Calculated properties

At the DFT (PBEsol) level, trigonal ordered AlP₀.₅As₀.₅ in P3m1, no. 156 (uniaxially strained by -1% along [0001]) shows an E(ε) − E(0) of 1.079 meV per atom and a σ (uniaxial, tension positive) of -1.486 GPa. At the MACE-MPA-0 (machine-learned potential) level, W3Mo2CrN6 in C2/m (+1.2% biaxial strain in the (001) plane) shows an E(ε) − E(0) of 5.623 meV per atom and an average in-plane stress (tensile positive) of 7.551 GPa. At the GFN1-xTB (tight binding) level, trigonal Ga₆N₅P in P3m1, no. 156 (+3% isotropic strain within the (0001) plane) shows an E(ε) − E(0) of 13.43 meV per atom and an average in-plane stress (tensile positive) of 4.690 GPa. At the DFT (PBEsol) level, Si2CGe in Pm (-2.25% biaxial strain in the (001) plane) (remark: doubtful) shows an E(ε) − E(0) of 13.65 meV per atom.